Cs2WSBr5 (I4mm), As_S, 1 of 4 replaced by r2SCAN meta-GGA → energy of substitution 1.6 eV
Au4AgCu2Sn5 (P3m1), Pt_Au (site 2 of 4), 1 of 12 replaced by r2SCAN+SOC (remark: doubtful: it includes the strain energy of another functional's geometry) → energy of substitution -0.8 eV
CoPd2Ni (Cmmm), Zn_Ni, 1 of 8 replaced by PET-OMat-S (machine-learned potential) → energy of substitution -1.0 eV
Ba2Pt5Ga4 (Fmmm), Si_Ga, 1 of 12 replaced by r2SCAN meta-GGA → energy of substitution 0.0 eV
VPd12 (Im-3), Au substituting for Pd, 1 in 24 by DFT (PBEsol) → energy of substitution -0.1 eV
pyrite-type PdN2, As_Pd, 1 of 16 replaced by PET-MAD-S 1.6 (machine-learned potential) → energy of substitution 1.4 eV
ordered Sn0.25Si0.25Ge0.5 (P-4m2), C_Ge (next to 4 Si), 1 of 16 replaced by GAM → energy of substitution 3.0 eV
ordered SrSi0.25Ge0.75 (Pmm2), Zn_Ge (site 3 of 3), 1 of 12 replaced by SG4 (remark: doubtful: it includes the strain energy of another functional's geometry) → energy of substitution 1.0 eV
Ta3MoS6Se2 (Imm2), Sb_S (site 2 of 3), 1 of 12 replaced by r2SCAN+D3(BJ) → energy of substitution 2.8 eV
LaRh2P2 (Cmme), Y_La, 1 of 6 replaced by r2SCAN+SOC → energy of substitution 0.2 eV
MgCd3Hg3S7 (P1), Sb_Hg (site 1 of 3), 1 of 6 replaced by SCAN+rVV10 (remark: doubtful: it includes the strain energy of another functional's geometry) → energy of substitution 1.5 eV
Sc4RhNi2Zn (R-3m), Ag substituting for Rh, 1 in 4 by PET-OMAD-S (machine-learned potential) → energy of substitution 1.6 eV
ordered Zr0.25Ti0.75N (I4/mmm), O_N (next to 4 Ti and 2 Zr), 1 of 16 replaced by HSE06 hybrid DFT (remark: doubtful: the cell isn't fully relaxed) → energy of substitution -1.7 eV
Ti2AlSn (P4/mmm), Hf substituting for Ti, 1 in 16 by HSE06 hybrid DFT → energy of substitution 0.2 eV
Sc2Ge (P4/nmm), Sn_Ge, 1 of 8 replaced by HSE06 hybrid DFT → energy of substitution 0.5 eV
Sr2Rh4BiSb3 (C222), As_Sb (5-fold site), 1 of 9 replaced by r2SCAN meta-GGA → energy of substitution 0.0 eV
hexagonal InGaO3 (P63/mmc), Al substituting for In, 1 in 8 by r2SCAN+D3(BJ) → energy of substitution -2.8 eV
PdSnSe4 (C2/m), Te_Se (next to 2 Pd and 1 Sn), 1 of 24 replaced by r2SCAN meta-GGA (remark: doubtful: it includes the strain energy of another functional's geometry) → energy of substitution 0.2 eV
Sc4PdNi3 (R-3m), Au_Pd, 1 of 4 replaced by optB88-vdW (remark: doubtful: it includes the strain energy of another functional's geometry) → energy of substitution 0.2 eV
SrNbIr (P4/nmm), W_Nb, 1 of 8 replaced by vdW-DF-cx (remark: doubtful: it includes the strain energy of another functional's geometry) → energy of substitution 0.8 eV
FeVO4 (Pnc2), Pb_Fe, 1 of 4 replaced by DFT (PBEsol) (remark: not the ground state) → energy of substitution 1.0 eV
In6P5As (Pmm2), Al substituting for In (site 4 of 4), 1 in 12 by DFT (PBEsol) → energy of substitution -0.6 eV
VW2Ge3Si3 (I4mm), Al_Ge (next to 1 Ge, 4 Si, 1 V and 4 W), 1 of 12 replaced by HSE06 hybrid DFT → energy of substitution -0.4 eV
Pd2Cu (I4/mmm), Ag_Cu, 1 of 9 replaced by HSE06 hybrid DFT → energy of substitution 0.5 eV